Computed values

- Pb2TiSnO6 (space group Pmm2): MACE-MPA-0 (machine-learned potential) cell volume per atom 13.7 Å3/atom